Simulation summary

formula & system & method & remark & result \\
\hline
V_O with 2 added H near the a-HfO2/a-InGa3Zn2O8 interface & depth in a-InGa3Zn2O8 = 1.4 Å, relative to interface 1 & HISS & one site in one model; includes a wider rearrangement of the stack; a lower structure may be missing; the passivant doesn't stay bonded at the defect; not checked against measurements & binding energy (positive if bound) relative to 2 free H atoms (charge +2 before and after) 4.33 eV; binding energy (positive if bound) relative to 2 free H atoms (Fermi level at mid-gap of amorphous InGa3Zn2O8) 8.40 eV; binding energy (positive if bound) relative to 2 free H atoms (Fermi level at the CBM of amorphous InGa3Zn2O8) 4.59 eV \\
an O vacancy with added 2 H near the interface of amorphous Hf0.5Zr0.5O2 on amorphous SiO2 & 1.2 Å into the amorphous Hf0.5Zr0.5O2 from interface 1 & r2SCAN meta-GGA & one site in one model; a nearby site is lower; a lower state of another sort isn't counted; a lower structure may be missing; not checked against measurements & binding energy (positive if bound) relative to 2 free H atoms (charge +2 before and after) 5.16 eV; binding energy (positive if bound) relative to 2 free H atoms (Fermi level at mid-gap of amorphous Hf0.5Zr0.5O2) 5.16 eV \\
O vacancy with added 2 H near the interface of Al-doped HfO2/SiO2 on Si(001) & 0.5 Å into the amorphous SiO2 from interface 2, the first interface of SiO2 with HfO2 & HISS & one site in one model; not checked against measurements & binding energy (positive if bound) relative to 2 free H atoms (charge 0 before and after) 4.80 eV; binding energy (positive if bound) relative to 2 free H atoms (Fermi level at the VBM of Si) 4.80 eV; binding energy (positive if bound) relative to 2 free H atoms (Fermi level at mid-gap of Si) 4.80 eV; binding energy (positive if bound) relative to 2 free H atoms (Fermi level at the CBM of Si) 4.80 eV \\
V_O+2H near the interface of a-HfO2 on a-SiO2 (model 2) & depth in a-HfO2 = 1.0 Å, relative to interface 1 & r2SCAN meta-GGA & one site in one model; a lower structure may be missing; not checked against measurements & binding energy (positive if bound) relative to 2 free H atoms (charge +2 before and after) 5.08 eV; binding energy (positive if bound) relative to 2 free H atoms (Fermi level at mid-gap of amorphous HfO2) 5.08 eV \\